Simulation summary

When tricarbonyl(cycloheptatriene)molybdenum adsorbed on a full inhibitor layer of (dimethylamino)trimethylsilane (bound by SiMe3(NMe2) + H* → SiC3H9* + C2H7N; 2.8 per nm²) on amorphous SiO$_{2}$ with 4.1×10¹⁴ OH/cm² (1.45 nm² cell, gas at 10 Pa) is calculated with transition-state theory on optB88-vdW//r²SCAN+rVV10 (remark: not checked against measurements; one patch of a glass that a learned potential made; the slab has a lower form; with estimated vibrations), the log10(θ) at adsorption-desorption equilibrium for the intact molecule, 250 °C, reactions ignored is -6.9.

When HfCl4 adsorbed on a full inhibitor layer of HCOOH (bound by HCOOH + NH2* → CHO2* + NH3; 4.3 per nm²), less one molecule per cell, on amorphous Si$_{3}$N$_{4}$, surface groups: 4.3 NH$_{2}$/nm² + 4.3 NH/nm² (1.16 nm² cell, gas at 10 Pa) is calculated with transition-state theory on rev-vdW-DF2//r²SCAN+rVV10 (remark: not checked against measurements; one patch of a glass that a learned potential made; the slab has a lower form; with estimated vibrations), the log10(θ) at adsorption-desorption equilibrium for the intact molecule, 250 °C, reactions ignored is -1.1.

When MoCl5 adsorbed on a full inhibitor layer of methanesulfonic acid (bound by MeSO3H → CH3SO3* + ½ H2; 6.1 per nm²) on clean tungsten (110) surface (1.48 nm² cell, gas at 10 Pa) is calculated with transition-state theory on r²SCAN+rVV10 (remark: not checked against measurements; each molecule is taken to wait as the bound ion; the adsorbed precursor is ionized, so this holds only at about one per cell; with estimated vibrations), the log10(θ) at adsorption-desorption equilibrium for the intact molecule, 400 °C, reactions ignored is 0.0.